Simulation summary

Q: What does r2SCAN+rVV10 give for Sc2STe2 in R-3m (+0.8% biaxial strain in the (0001) plane)?
A: The ΔE vs. the undeformed cell is 0.976 meV per atom and the mean in-plane stress σ_∥ (positive = tensile) is 0.838 GPa.

Q: What does vdW-DF2 give for orthorhombic Sc2Te3 in Fddd (+0.5% biaxial strain in the (100) plane)?
A: The ΔE vs. the undeformed cell is 0.272 meV per atom and the mean in-plane stress σ_∥ (positive = tensile) is 0.334 GPa.

Task: estimate the PET-OMat-S (machine-learned potential) result for monoclinic Cd2Hg2ZnSe3S2 in Cm (-1% biaxial strain in the (100) plane).
Answer: ΔE vs. the undeformed cell 1.231 meV per atom and mean in-plane stress σ_∥ (positive = tensile) -0.730 GPa

Q: What does SevenNet-l3i5 (machine-learned potential) give for monoclinic Ba3Sr3Pb2SbGe3 in C2 (+1% biaxial strain in the (010) plane)?
A: The ΔE vs. the undeformed cell is 0.960 meV per atom and the mean in-plane stress σ_∥ (positive = tensile) is 0.423 GPa.

Q: What does MEAM (force field) give for orthorhombic PtCu3 in Pmm2 (-3% uniaxial strain along [010]) (remark: doubtful: it relaxed to a cell whose proportions differ from the given one's by over 8%)?
A: The ΔE vs. the undeformed cell is 6.278 meV per atom and the longitudinal stress in uniaxial tension (+) or compression (−) is -5.204 GPa.

Task: estimate the PET-OMAD-S (machine-learned potential) result for tetragonal RuO2 in P42/mnm (+0.5% biaxial strain in the (110) plane).
Answer: ΔE vs. the undeformed cell 1.043 meV per atom and mean in-plane stress σ_∥ (positive = tensile) 3.274 GPa

Q: What does PBEsol give for Ba2In5Al3 in P-4m2 (+0.75% biaxial strain in the (001) plane)?
A: The ΔE vs. the undeformed cell is 0.750 meV per atom and the mean in-plane stress σ_∥ (positive = tensile) is 0.591 GPa.

Task: estimate the GFN1-xTB (tight binding) result for monoclinic In3Ga4SbAs6 in Cm (+2% biaxial strain in the (001) plane, other dimensions held).
Answer: ΔE vs. the undeformed cell 7.410 meV per atom and mean in-plane stress σ_∥ (positive = tensile) 2.301 GPa